Task: estimate the GGA-PBEsol result for MgSnSSe [P2/m] (at 9 GPa).
Answer: average volume per atom 20 Å^3/atom